Calculated properties

[r2SCAN + a Boltzmann size-effect model] LuSi (#63), (100) single crystal, transport along [001], fully diffuse surface scattering (p = 0) (remark: not checked against measurements; its bulk resistivity comes from a calculation that missed its lab check): 295 K resistivity of a square nanowire, 5 nm × 5 nm cross-section = 16.9 μΩ cm, 295 K resistivity of a square nanowire, 10 nm × 10 nm cross-section = 13.1 μΩ cm, 295 K resistivity of a square nanowire, 20 nm × 20 nm cross-section = 11.1 μΩ cm
[r2SCAN + a Boltzmann size-effect model] CrB-type VB, (110) single crystal, in-plane transport perpendicular to [001], fully diffuse surface scattering (p = 0) (remark: not checked against measurements; its bulk resistivity comes from a calculation that missed its lab check): 295 K resistivity of a square nanowire, 5 nm × 5 nm cross-section = 33.5 μΩ cm, 295 K resistivity of a square nanowire, 10 nm × 10 nm cross-section = 21.3 μΩ cm, 295 K resistivity of a square nanowire, 20 nm × 20 nm cross-section = 15.1 μΩ cm
[r2SCAN + spin-orbit coupling + a Boltzmann size-effect model] AlWB (#63), no grain boundaries, completely diffuse surface scattering, orientation average (remark: not checked against measurements; its bulk resistivity comes from a calculation that missed its lab check): 295 K resistivity of a square nanowire, 5 nm × 5 nm cross-section = 113 μΩ cm, 295 K resistivity of a square nanowire, 10 nm × 10 nm cross-section = 74.5 μΩ cm, 295 K resistivity of a square nanowire, 20 nm × 20 nm cross-section = 54.7 μΩ cm, 295 K resistivity of a square nanowire, 50 nm × 50 nm cross-section = 42.9 μΩ cm
[r2SCAN + a Boltzmann size-effect model] L21 Zn2AuAg, (001) single crystal, in-plane transport perpendicular to [110], fully diffuse surface scattering (p = 0) (remark: not checked against measurements; its bulk resistivity comes from a calculation that missed its lab check): 295 K resistivity of a square nanowire, 5 nm × 5 nm cross-section = 24.6 μΩ cm, 295 K resistivity of a square nanowire, 10 nm × 10 nm cross-section = 15.3 μΩ cm, 295 K resistivity of a square nanowire, 20 nm × 20 nm cross-section = 10.7 μΩ cm
[r2SCAN + a Boltzmann size-effect model] Pd5Sr (#191), no grain boundaries, completely diffuse surface scattering, orientation average (remark: not checked against measurements; its bulk resistivity comes from a calculation that missed its lab check): 295 K resistivity of a square nanowire, 5 nm × 5 nm cross-section = 43.6 μΩ cm, 295 K resistivity of a square nanowire, 10 nm × 10 nm cross-section = 31.9 μΩ cm, 295 K resistivity of a square nanowire, 20 nm × 20 nm cross-section = 26.0 μΩ cm, 295 K resistivity of a square nanowire, 50 nm × 50 nm cross-section = 22.5 μΩ cm
[r2SCAN + a Boltzmann size-effect model] Rh3Nb (#221), (001) single crystal, in-plane transport perpendicular to [100], fully diffuse surface scattering (p = 0) (remark: not checked against measurements; its bulk resistivity comes from a calculation that missed its lab check): 295 K resistivity of a square nanowire, 5 nm × 5 nm cross-section = 26.9 μΩ cm, 295 K resistivity of a square nanowire, 10 nm × 10 nm cross-section = 17.7 μΩ cm, 295 K resistivity of a square nanowire, 20 nm × 20 nm cross-section = 13.0 μΩ cm
[r2SCAN + a Boltzmann size-effect model] TiCr2 (Fd-3m), (001) top surface, current in that plane and perpendicular to [110], single crystal with fully diffuse surfaces (remark: not checked against measurements; its bulk resistivity comes from a calculation that missed its lab check): 295 K resistivity of a square nanowire, 5 nm × 5 nm cross-section = 38.5 μΩ cm, 295 K resistivity of a square nanowire, 10 nm × 10 nm cross-section = 26.5 μΩ cm, 295 K resistivity of a square nanowire, 20 nm × 20 nm cross-section = 20.2 μΩ cm
[r2SCAN + a Boltzmann size-effect model] Re3N (#187), (10-10) single crystal, transport along [-12-10], fully diffuse surface scattering (p = 0) (remark: not checked against measurements; its bulk resistivity comes from a calculation that missed its lab check): 295 K resistivity of a square nanowire, 5 nm × 5 nm cross-section = 33.2 μΩ cm, 295 K resistivity of a square nanowire, 10 nm × 10 nm cross-section = 24.8 μΩ cm, 295 K resistivity of a square nanowire, 20 nm × 20 nm cross-section = 20.6 μΩ cm
[PBEsol + a Boltzmann size-effect model] LaPt (Cmcm), averaged over orientations, single crystal with fully diffuse surfaces (remark: not checked against measurements; its bulk resistivity comes from a calculation that missed its lab check): 295 K resistivity of a square nanowire, 5 nm × 5 nm cross-section = 40.2 μΩ cm, 295 K resistivity of a square nanowire, 10 nm × 10 nm cross-section = 28.0 μΩ cm, 295 K resistivity of a square nanowire, 20 nm × 20 nm cross-section = 21.9 μΩ cm, 295 K resistivity of a square nanowire, 50 nm × 50 nm cross-section = 18.4 μΩ cm
[r2SCAN + a Boltzmann size-effect model] CsCl-type RuSi (Pm-3m), averaged over orientations, single crystal with fully diffuse surfaces (remark: not checked against measurements; its bulk resistivity comes from a calculation that missed its lab check): 295 K resistivity of a square nanowire, 5 nm × 5 nm cross-section = 38.2 μΩ cm, 295 K resistivity of a square nanowire, 10 nm × 10 nm cross-section = 21.6 μΩ cm, 295 K resistivity of a square nanowire, 20 nm × 20 nm cross-section = 13.1 μΩ cm, 295 K resistivity of a square nanowire, 50 nm × 50 nm cross-section = 7.77 μΩ cm
[r2SCAN + a Boltzmann size-effect model] gamma-CuTi (#129), (100) single crystal, in-plane transport perpendicular to [010], fully diffuse surface scattering (p = 0) (remark: not checked against measurements; its bulk resistivity comes from a calculation that missed its lab check): 295 K resistivity of a square nanowire, 5 nm × 5 nm cross-section = 56.7 μΩ cm, 295 K resistivity of a square nanowire, 10 nm × 10 nm cross-section = 41.1 μΩ cm, 295 K resistivity of a square nanowire, 20 nm × 20 nm cross-section = 33.3 μΩ cm
[r2SCAN + a Boltzmann size-effect model] tetragonal Pt2Si, (110) single crystal, transport along [1-11], fully diffuse surface scattering (p = 0) (remark: not checked against measurements; its bulk resistivity comes from a calculation that missed its lab check): 295 K resistivity of a square nanowire, 5 nm × 5 nm cross-section = 31.0 μΩ cm, 295 K resistivity of a square nanowire, 10 nm × 10 nm cross-section = 17.6 μΩ cm, 295 K resistivity of a square nanowire, 20 nm × 20 nm cross-section = 10.8 μΩ cm
[r2SCAN + a Boltzmann size-effect model] NiAs-type BiNi (#194), (0001) single crystal, transport along [11-20], fully diffuse surface scattering (p = 0) (remark: not checked against measurements; its bulk resistivity comes from a calculation that missed its lab check): 295 K resistivity of a square nanowire, 5 nm × 5 nm cross-section = 27.7 μΩ cm, 295 K resistivity of a square nanowire, 10 nm × 10 nm cross-section = 18.4 μΩ cm, 295 K resistivity of a square nanowire, 20 nm × 20 nm cross-section = 13.7 μΩ cm
[r2SCAN + a Boltzmann size-effect model] L12 AuCu3, (111) single crystal, transport along [10-1], fully diffuse surface scattering (p = 0) (remark: not checked against measurements; its bulk resistivity comes from a calculation that missed its lab check): 295 K resistivity of a square nanowire, 5 nm × 5 nm cross-section = 21.9 μΩ cm, 295 K resistivity of a square nanowire, 10 nm × 10 nm cross-section = 12.5 μΩ cm, 295 K resistivity of a square nanowire, 20 nm × 20 nm cross-section = 7.72 μΩ cm
[PBEsol + a Boltzmann size-effect model] CdAg2Mg (#225), no grain boundaries, completely diffuse surface scattering, orientation average (remark: not checked against measurements; its bulk resistivity comes from a calculation that missed its lab check): 295 K resistivity of a square nanowire, 5 nm × 5 nm cross-section = 22.3 μΩ cm, 295 K resistivity of a square nanowire, 10 nm × 10 nm cross-section = 13.4 μΩ cm, 295 K resistivity of a square nanowire, 20 nm × 20 nm cross-section = 8.83 μΩ cm, 295 K resistivity of a square nanowire, 50 nm × 50 nm cross-section = 6.08 μΩ cm
[r2SCAN + a Boltzmann size-effect model] Cu2As (#129), (100) single crystal, in-plane transport perpendicular to [010], fully diffuse surface scattering (p = 0) (remark: not checked against measurements; its bulk resistivity comes from a calculation that missed its lab check): 295 K resistivity of a square nanowire, 5 nm × 5 nm cross-section = 49.5 μΩ cm, 295 K resistivity of a square nanowire, 10 nm × 10 nm cross-section = 32.7 μΩ cm, 295 K resistivity of a square nanowire, 20 nm × 20 nm cross-section = 24.6 μΩ cm